DFT results

Within r2SCAN meta-GGA, ordered W0.25Mo0.75N (P-6m2, #187) is found to have a density of states within about 0.4 eV of the Fermi level of 0.369 states/eV per atom.

Ti2Ru2AsP (P-6) (on the lattice of Hf2Ru2AsP) was studied in DFT (PBE), where its density of states within about 0.4 eV of the Fermi level equals 0.716 states/eV per atom.

Within revTPSS, CaMnSO2 (P4/mmm, #123) (P = 6 GPa) is found to have a density of states within about 0.4 eV of the Fermi level of 0.223 states/eV per atom and a largest spin moment on one atom of 2.364 μB.

Within SCAN, NbMoN2 (P3m1, #156) is found to have a density of states within about 0.4 eV of the Fermi level of 0.377 states/eV per atom.

orthorhombic perovskite lanthanum manganite (+1.6% biaxial strain in (001), no Poisson relaxation) was studied in r2SCAN meta-GGA, where its density of states within about 0.4 eV of the Fermi level equals 0.117 states/eV per atom, its spin polarisation near the Fermi level equals 100 %, its largest spin moment on one atom equals 3.791 μB, its energy relative to the unstrained cell equals 6.067 meV/atom and its mean in-plane stress, positive in tension equals 5.453 GPa. In the lab, unstrained LaMnO3 (orthorhombic, Pnma) shows an ordered moment of 3.7 μB (for Mn, 4.2 K).

Within DFT (PBE), ScTi4TaGa8 (C2/m, #12) is found to have a density of states within about 0.4 eV of the Fermi level of 0.680 states/eV per atom.

Within DFT (PBEsol), Co6TiSiGe5 (P6mm) (at 5 GPa) is found to have a density of states within about 0.4 eV of the Fermi level of 0.748 states/eV per atom, a spin polarisation near the Fermi level of -0.58 % and a largest spin moment on one atom of 0.164 μB.

Ta3VC4 (P21/m) (+2% biaxial strain in the (001) plane) was studied in DFT (PBE), where its density of states within about 0.4 eV of the Fermi level equals 0.397 states/eV per atom.

Within DFT-LDA, Sn2Si6C5Ge3 (P3m1, #156) is found to have a density of states within about 0.4 eV of the Fermi level of 0.172 states/eV per atom.

Within DFT-LDA, Fe3SSe2 (P4/nmm, #129) (+0.8% isotropic strain within the (001) plane) is found to have a density of states within about 0.4 eV of the Fermi level of 0.708 states/eV per atom and a largest spin moment on one atom of 0.000 μB.

WHf3S4Te4 (P3m1, #156) (in the WMo3S4Te4 lattice) was studied in DFT (PBE), where its density of states within about 0.4 eV of the Fermi level equals 0.574 states/eV per atom.

Hf3TiAl2C2 (P3m1) was studied in DFT (PBEsol), where its density of states within about 0.4 eV of the Fermi level equals 0.346 states/eV per atom.

Hf3Ta3BC5 (Cm, #8) (+1.6% isotropic strain within the (001) plane) was studied in DFT (PBE), where its density of states within about 0.4 eV of the Fermi level equals 0.267 states/eV per atom.

Au3AgCu4Sn4 (Amm2) was studied in revPBE, where its density of states within about 0.4 eV of the Fermi level equals 0.317 states/eV per atom.

ZnAsS (Pnma) was studied in DFT (PBEsol), where its density of states within about 0.4 eV of the Fermi level equals 0.216 states/eV per atom.

Within r2SCAN meta-GGA, ordered Hf0.75Ti0.25N (P2_1/m, #11) is found to have a density of states within about 0.4 eV of the Fermi level of 0.325 states/eV per atom.

Within DFT (PBE), NbSi3C4 (P3m1, #156) is found to have a density of states within about 0.4 eV of the Fermi level of 0.172 states/eV per atom.

PtNi7Si8 (Cm) (-3% uniaxial strain along [010]) was studied in DFT (PBE), where its density of states within about 0.4 eV of the Fermi level equals 0.312 states/eV per atom and its uniaxial stress, positive in tension equals -1.859 GPa.

Within vdW-DF-cx, Ti6C5N (P-3m1, #164) is found to have a density of states within about 0.4 eV of the Fermi level of 0.205 states/eV per atom.

Within r2SCAN meta-GGA, Ba3HfNb2O9 (P4/mmm, #123) is found to have a density of states within about 0.4 eV of the Fermi level of 0.175 states/eV per atom.

Within DFT-LDA, Sb3B5N8 (P3m1, #156) is found to have a density of states within about 0.4 eV of the Fermi level of 0.095 states/eV per atom.

TiV3Co4Si4 (Pm, #6) (-0.8% uniaxial strain parallel to [100]) was studied in DFT-LDA, where its density of states within about 0.4 eV of the Fermi level equals 0.775 states/eV per atom.

InLiO (P4/mmm, #123) was studied in MS2, where its density of states within about 0.4 eV of the Fermi level equals 0.155 states/eV per atom.

Within PBE+D3, Sb (Cmce) (at 2 GPa) is found to have a density of states within about 0.4 eV of the Fermi level of 0.338 states/eV per atom.

Within r2SCAN meta-GGA, ordered W0.5Mo0.5N (Cc, #9) is found to have a density of states within about 0.4 eV of the Fermi level of 0.314 states/eV per atom.

TaNb5As2P4 (Imm2, #44) (+1% [001] uniaxial strain, lateral dimensions fixed) was studied in DFT (PBEsol), where its density of states within about 0.4 eV of the Fermi level equals 0.271 states/eV per atom, its energy relative to the unstrained cell equals 1.158 meV/atom and its uniaxial stress, positive in tension equals 2.661 GPa.

Within MS2, RhIr3O8 (Cmmm) is found to have a density of states within about 0.4 eV of the Fermi level of 0.456 states/eV per atom.

VWO5 (Pmn2_1, #31) was studied in DFT (PBE), where its density of states within about 0.4 eV of the Fermi level equals 0.175 states/eV per atom and its spin polarisation near the Fermi level equals 56.05 %.

Within rev-vdW-DF2, CdI2-type FeBr2 (P-3m1) is found to have a density of states within about 0.4 eV of the Fermi level of 0.909 states/eV per atom and a largest spin moment on one atom of 3.440 μB. When it is measured, the ordered moment is 4.4 μB (CdI2 type, for Fe, extrapolated to 0 K).

Within DFT (PBE), Ag7CuNi4Sn4 (Pm, #6) is found to have a density of states within about 0.4 eV of the Fermi level of 0.444 states/eV per atom.

Fe3GaB (Pm-3m, #221) (moments aligned ferromagnetically) was studied in WC, where its density of states within about 0.4 eV of the Fermi level equals 0.880 states/eV per atom, its spin polarisation near the Fermi level equals -50.28 % and its largest spin moment on one atom equals 1.420 μB.

Mn2IrPd (P4/mmm) was studied in LDA (VWN) (remark: doubtful), where its density of states within about 0.4 eV of the Fermi level equals 1.070 states/eV per atom.